{"compound": "Bi2Zr3HfAs2", "space_group": "P3m1, No. 156", "method": "r2SCAN meta-GGA", "computed band gap including spin-orbit coupling [eV]": 0.00}
{"compound": "SrNi5P3", "space_group": "Cmcm", "method": "r2SCAN meta-GGA", "n(Ni 3d) per atom summed over filled states": 8.9, "nickel 3d band centre (filled states only, Fermi level at zero) [eV]": -2.45, "n(P 3p) per atom summed over filled states": 4.0, "phosphorus 3p band centre (filled states only, Fermi level at zero) [eV]": -5.01}